## HgHSO4 [P21/c, monoclinic]
HSE06+D3 results
calculated energy band gap: 4.66 eV

## NaCu2Se2 [P42/m, tetragonal], wavelength: 633, thickness: 10
r²SCAN, for the best-conducting or the mean polarisation results
first plasmon energy E_p (best-conducting or mean polarisation): 15.46 eV

## tungsten(VI) oxide [P63/m, hexagonal]
r2SCAN meta-GGA results
static k value: 8.9
experiment: WO3 (P21/c): static permittivity = 300

## c-boron nitride, carriers: holes
PBEsol, with HSE06's band energies results
hole mobility μ_h along the most favorable axis, calculated with full matrix elements: 390 cm²/Vs
μ(m*_DOS/m_0)^(3/2) for holes: 930 cm²/Vs
hole transport lifetime τ_tr: 170 fs
magnitude of the thermoelectric power α for hole doping of 10¹⁸ cm⁻³ within that model: 560 uV/K
percentage of hole resistivity due to acoustic phonon scattering (rounded to the nearest 5%): 75 %
density of states effective mass m*_d of holes from HSE06 bands: 1.79 m_e

## LiHo2In [Fm-3m, cubic]
PBEsol, quasi-harmonic to first order results
mean linear thermal expansivity at 300 K calculated with the PBEsol functional: 11.3 ppm/K
mean linear CTE (300–1000 K, PBEsol): 11.8 ppm/K
Grüneisen γ (PBEsol, 300 K): 1.11

## V2MoO8 [Cm]
r²SCAN, of the electrons alone, at long wavelengths results
refraction index: 2.291
birefringence magnitude: 0.594

## GeIBr [F-43m]
r²SCAN+rVV10 results
CBM effective mass: 0.49 m_e

## LuInGa2O6 [Cm]
r2SCAN meta-GGA results
highest hole effective mass in any crystal direction: 6.03 m_e
splitting between the top two valence bands at the VBM: 0.13 eV
minimum energy separation to the next conduction band for states near the CBM: 3.04 eV
minimum VB1–VB2 splitting over states near the VBM: 0.03 eV
splitting between the spin-up and spin-down conduction band minima: 0.00 eV
splitting between the spin-up and spin-down valence band maxima: 0.00 eV